Computed values

At the PBE0-D3(BJ) on r2SCAN+rVV10 geometries level, one H2 molecule in low-density amorphous SiO2 (diffusion bottleneck in a single cell, its center 3.24 Å from the closest atom of the guest-free glass, closest contact d(H–O) = 2.95 Å) (remark: not checked against measurements; the glass is a bond-switching model; the top is approximate, as no saddle converged) shows a bottleneck energy of the easiest permeation path through the glass, relative to the permeant in vacuum of -0.09 eV and a migration barrier from the lowest-energy site to the highest saddle point on the most favorable path through the glass of 0.05 eV. At the r2SCAN+rVV10 level, one Cl2 molecule in porous OSG (SiCOH) with CH3/Si = 2/3 (Si27C18O45H54 cell) (diffusion bottleneck in a single cell, its center 2.9 Å from the closest atom of the guest-free glass, closest contact d(Cl–H) = 3.04 Å) (remark: not checked against measurements; the glass is a bond-switching model; for the intact gas, which may also react with the glass; what the saddle joins is unconfirmed; one of the path's saddles is unconfirmed, so the barrier may be too low; the top is approximate, as no saddle converged) shows a bottleneck energy of the easiest permeation path through the glass, relative to the permeant in vacuum of -0.27 eV, a migration barrier from the lowest-energy site to the highest saddle point on the most favorable path through the glass of 0.16 eV and a zero-point contribution to the permeation barrier of 0.01 eV. At the r2SCAN+rVV10 level, one CH4 molecule in Si4O5N2 in non-crystalline form (bottleneck of one cell, ring = 6 Si + 3 N + 3 O, d(bottleneck center–nearest atom) = 1.97 Å in the unperturbed host, guest–host d_min = 1.89 Å for H···O) (remark: not checked against measurements; a learned potential made the glass) shows a bottleneck energy of the easiest permeation path through the glass, relative to the permeant in vacuum of 2.32 eV, a migration barrier from the lowest-energy site to the highest saddle point on the most favorable path through the glass of 2.64 eV and a zero-point contribution to the permeation barrier of 0.17 eV. At the PBE0-D3(BJ) on r2SCAN+rVV10 geometries level, one HCl molecule in a-SiCN:H (39 at.% H, Si36N22C28H54) (bottleneck of one cell, d(center–nearest atom) = 1.8 Å in the unperturbed host, guest–host d_min = 1.83 Å for H···H) (remark: not checked against measurements; the glass is a bond-switching model; for the intact gas, which may also react with the glass; what the saddle joins is unconfirmed; the top is approximate, as no saddle converged) shows a bottleneck energy of the easiest permeation path through the glass, relative to the permeant in vacuum of 0.06 eV and a migration barrier from the lowest-energy site to the highest saddle point on the most favorable path through the glass of 0.53 eV. At the r2SCAN on r2SCAN+rVV10 geometries level, one triplet O2 molecule in borophosphosilicate glass with three B and two P to 14 Si (modelled as Si28B6P4O75) (at one cell's bottleneck, in a ring of 9 Si, 2 B and 11 O atoms, centred 2.05 Å from the nearest atom of the undisturbed glass, closest contact O to B 2.48 Å) (remark: not checked against measurements; the glass is a bond-switching model; the search can miss sites where the gas takes an electron or reacts) shows a bottleneck energy of the easiest permeation path through the glass, relative to the permeant in vacuum of 0.95 eV and a migration barrier from the lowest-energy site to the highest saddle point on the most favorable path through the glass of 1.02 eV. According to PBE0-D3(BJ) on r2SCAN+rVV10 geometries, one triplet O2 molecule in Si30C10O55H30 supercell representing OSG (SiCOH) with 1 terminal methyl per 3 Si (diffusion bottleneck in a single cell, its center 1.66 Å from the closest atom of the guest-free glass, closest contact d(O–H) = 2.32 Å) (remark: not checked against measurements; the glass is a bond-switching model; the search can miss sites where the gas takes an electron or reacts; what the saddle joins is unconfirmed; the top is approximate, as no saddle converged) has a bottleneck energy of the easiest permeation path through the glass, relative to the permeant in vacuum of 0.43 eV and a migration barrier from the lowest-energy site to the highest saddle point on the most favorable path through the glass of 0.62 eV. At the PBE0-D3(BJ) on r2SCAN+rVV10 geometries level, one HCl molecule in organosilicate glass (SiCOH) with one methyl group to each Si (modelled as Si22C22O33H66) (at one cell's bottleneck, centred 1.96 Å from the nearest atom of the undisturbed glass, closest contact H to O 1.68 Å) (remark: not checked against measurements; the glass is a bond-switching model; one of the path's saddles is unconfirmed, so the barrier may be too low; a lower path may be missing) shows a bottleneck energy of the easiest permeation path through the glass, relative to the permeant in vacuum of 0.04 eV and a migration barrier from the lowest-energy site to the highest saddle point on the most favorable path through the glass of 0.47 eV.